According to DFT-HSE06, an As vacancy near the interface of Al2O3 on Ga-terminated GaAs(001) (1.7 Å into the GaAs from interface 1, the upper cation-terminated (001) face of GaAs against Al2O3, at a site bonded to 4 Ga) (remark: one site in one model; a metastable level; the defect moves or rebonds away from this site; includes a wider rearrangement of the stack; a lower state of another sort isn't counted; not converged with the cell's size; this method missed its lab check) has a (+1/0) charge transition level above the VBM of GaAs of 0.91 eV, a trap depth below the GaAs conduction band edge, +1/0 transition of 0.34 eV, an E(+1/0) − EV, with EV of amorphous Al2O3 of 3.67 eV and an Ec − E(+1/0), amorphous Al2O3 of 1.77 eV.